AcMn2PaO8 (No. 82) by r2SCAN+U => Mn 3d orbital occupancy per atom 4.8, manganese 3d band centre (filled states only, valence band top at zero) -3.83 eV, Ac 6d orbital occupancy per atom 1.0, actinium 6d band centre (filled states only, valence band top at zero) -3.45 eV, Ac 5f orbital occupancy per atom 0.4, actinium 5f band centre (filled states only, valence band top at zero) -2.86 eV
Pd2CuAg (No. 123) by r²SCAN => elastic modulus c11 189 GPa, elastic modulus c12 132 GPa, elastic modulus c13 140 GPa, elastic modulus c33 188 GPa, elastic modulus c44 76.8 GPa, elastic modulus c66 68.3 GPa
C20H28Cl2CoN8O12 (No. 2) by HSE => computed E_g (direct) 4.21 eV
KLiS (P63/mmc) by r²SCAN => in-plane (ab) electron effective mass 0.50 m0, electron effective mass along c 0.26 m0
TbCoGa (No. 62) by r²SCAN => Tb 5d orbital occupancy per atom 2.3, E_F-referenced center of mass of the occupied Tb 5d partial DOS -2.21 eV, Co 3d orbital occupancy per atom 7.9, E_F-referenced center of mass of the occupied Co 3d partial DOS -1.57 eV, Ga 4s orbital occupancy per atom 1.2, E_F-referenced center of mass of the occupied Ga 4s partial DOS -6.63 eV
LiBa3TaO6 (No. 167) by r²SCAN => hydrostatic pressure coefficient of the energy gap 13.3 meV/GPa, computed dE_g/d ln V -1.23 eV, computed volume deformation potential of the minimum direct band gap -1.36 eV, bulk modulus B 92.1 GPa
Ti6PtBi (No. 200) by r²SCAN => mean Ti Bader volume 13.2 Å^3, mean Pt Bader volume 29.0 Å^3, mean Bi Bader volume 28.2 Å^3
Hf3NiRhAuAl3 (No. 174) by r²SCAN => interband contribution to ε_2 at 3 eV 14, interband contribution to ε_2 at 5 eV 9.2
TaVI6 (No. 162) by r2SCAN+U+rVV10 => onset of opposite-spin states below the top of the valence band 0.85 eV, spin splitting between the conduction band edges 0.27 eV
Cs2NiP2 (No. 63) by r2SCAN+rVV10 => energy above the hull (EAH) 0.0 meV per atom, E_coh per atom 3.32 eV atom⁻¹, crystallographic density D_x 4.41 g/cc
LaPtGa (No. 62) by r²SCAN => optical reflectivity R at 450 nm 45 %, optical reflectivity R at 550 nm 46 %, optical reflectivity R at 633 nm 51 %, optical reflectivity R at 650 nm 53 %
Na2CuMnO4 (P2/m) by r2SCAN+U => energy above the hull (EAH) 76 meV per atom, crystallographic density D_x 4.33 g/cc